Calculated properties

zinc at the [1-10] tilt Σ3 (111) symmetric coincidence-site-lattice grain boundary in BCC Mo, on the Mo site under the strongest compression, 1 solute/0.69 nm² / r2SCAN (remark: this method missed its lab check) / E_seg vs. substitutional solute in bulk Mo (E_seg < 0: segregation favored) -0.61 eV
Cl at the Mo/TiN coincidence phase boundary, (110) plane of Mo against the Ti-terminated (111) plane of TiN, 1 solute per 0.98 nm², 14:13 surface unit cell match, twist angle 0.8°, TiN strain 0.2% and -2.7% / RPBE (remark: not checked against measurements; an idealized interface, with no sites tried inside the TiN) / minimum segregation energy over all sites, relative to a substitutional site in bulk Mo (negative if bound) -1.39 eV